{"compound": "Al2BaTeI6", "space_group": "P1, triclinic", "method": "r²SCAN+rVV10", "mean refractive index change per unit pressure [10⁻³ per GPa]": 95.41, "Brillouin figure (n⁷p²/ρv)_max [10⁻⁹ m² s/kg]": 1284.3}
{"compound": "Ir2S3", "space_group": "Pbcn, orthorhombic", "method": "DFT-r2SCAN", "mean refractive index change per unit pressure [10⁻³ per GPa]": -6.44, "maximum stress-optic coefficient [per TPa]": 29.44, "maximum acousto-optic figure of merit M2 for longitudinal waves [10⁻¹⁵ s³/kg]": 55.77, "Brillouin figure (n⁷p²/ρv)_max [10⁻⁹ m² s/kg]": 756.8}
{"compound": "BeNa2I4", "space_group": "Pnma, orthorhombic", "method": "DFT-r2SCAN", "mean refractive index change per unit pressure [10⁻³ per GPa]": 46.96, "maximum stress-optic coefficient [per TPa]": 14.44, "maximum acousto-optic figure of merit M2 for longitudinal waves [10⁻¹⁵ s³/kg]": 60.33, "Brillouin figure (n⁷p²/ρv)_max [10⁻⁹ m² s/kg]": 335.1}
{"compound": "Li2GeP2", "space_group": "Fdd2, orthorhombic", "method": "DFT-r2SCAN", "mean refractive index change per unit pressure [10⁻³ per GPa]": 4.23, "maximum stress-optic coefficient [per TPa]": 43.07, "maximum acousto-optic figure of merit M2 for longitudinal waves [10⁻¹⁵ s³/kg]": 8.58, "Brillouin figure (n⁷p²/ρv)_max [10⁻⁹ m² s/kg]": 514.1}
{"compound": "Bi2LaO4Cl", "space_group": "P4/mmm, tetragonal", "method": "DFT-r2SCAN", "mean refractive index change per unit pressure [10⁻³ per GPa]": 10.97, "maximum stress-optic coefficient [per TPa]": 20.57, "maximum acousto-optic figure of merit M2 for longitudinal waves [10⁻¹⁵ s³/kg]": 20.1}
{"compound": "HgCsCl3", "space_group": "Pmm2, orthorhombic", "method": "r²SCAN+rVV10", "mean refractive index change per unit pressure [10⁻³ per GPa]": 43.93, "maximum stress-optic coefficient [per TPa]": 46.7, "maximum acousto-optic figure of merit M2 for longitudinal waves [10⁻¹⁵ s³/kg]": 108.18, "Brillouin figure (n⁷p²/ρv)_max [10⁻⁹ m² s/kg]": 1044.3}
{"compound": "BaAu2O4", "space_group": "I41/a", "method": "r²SCAN+rVV10", "mean refractive index change per unit pressure [10⁻³ per GPa]": 1.91, "maximum stress-optic coefficient [per TPa]": 31.8, "maximum acousto-optic figure of merit M2 for longitudinal waves [10⁻¹⁵ s³/kg]": 14.17, "Brillouin figure (n⁷p²/ρv)_max [10⁻⁹ m² s/kg]": 102.3}
{"compound": "Zn(NH3)CN2", "space_group": "Fdd2, orthorhombic", "method": "r²SCAN+rVV10", "mean refractive index change per unit pressure [10⁻³ per GPa]": 18.98, "maximum stress-optic coefficient [per TPa]": 28.2, "maximum acousto-optic figure of merit M2 for longitudinal waves [10⁻¹⁵ s³/kg]": 18.25, "Brillouin figure (n⁷p²/ρv)_max [10⁻⁹ m² s/kg]": 401.6}
{"compound": "Cu3K3As2", "space_group": "R-3m, rhombohedral", "method": "r²SCAN+rVV10", "mean refractive index change per unit pressure [10⁻³ per GPa]": 46.59, "maximum stress-optic coefficient [per TPa]": 99.1, "maximum acousto-optic figure of merit M2 for longitudinal waves [10⁻¹⁵ s³/kg]": 206.61, "Brillouin figure (n⁷p²/ρv)_max [10⁻⁹ m² s/kg]": 1638.8}
{"compound": "NbLiNa2S4", "space_group": "I-4, tetragonal", "method": "r²SCAN+rVV10", "mean refractive index change per unit pressure [10⁻³ per GPa]": 32.90, "maximum stress-optic coefficient [per TPa]": 28.6, "maximum acousto-optic figure of merit M2 for longitudinal waves [10⁻¹⁵ s³/kg]": 35.31, "Brillouin figure (n⁷p²/ρv)_max [10⁻⁹ m² s/kg]": 764.4}
{"compound": "ordered LiI0.5Br0.5", "space_group": "I-42d, tetragonal", "method": "DFT-r2SCAN", "mean refractive index change per unit pressure [10⁻³ per GPa]": 23.17, "maximum stress-optic coefficient [per TPa]": 10.8, "maximum acousto-optic figure of merit M2 for longitudinal waves [10⁻¹⁵ s³/kg]": 13.59}
{"compound": "RbF3", "space_group": "R-3m, rhombohedral", "method": "DFT-r2SCAN", "mean refractive index change per unit pressure [10⁻³ per GPa]": 22.58, "maximum stress-optic coefficient [per TPa]": 39.63, "maximum acousto-optic figure of merit M2 for longitudinal waves [10⁻¹⁵ s³/kg]": 52.76, "Brillouin figure (n⁷p²/ρv)_max [10⁻⁹ m² s/kg]": 541.5}